- Rb4Fe3Cl12 (space group I4/mmm): HSE06 hybrid DFT theoretical min. direct gap 1.96 eV, mass per unit volume 2.99 g/cm³
- KCuTi2S4 (space group R-3m): r2SCAN meta-GGA formation enthalpy -1.31 eV/atom